First-principles data

## Ba4Nb12O19 (space group Cmmm)
r2SCAN meta-GGA results
incompressibility: 193 GPa

## Nd6Dy9H4O15F11 (space group Cm)
r2SCAN meta-GGA results
incompressibility: 139 GPa

## CsY2Zr3N6 (space group P-3m1)
r2SCAN+rVV10 results
incompressibility: 159 GPa

## VO(SeO3)F (space group P21)
r2SCAN+rVV10 results
incompressibility: 33 GPa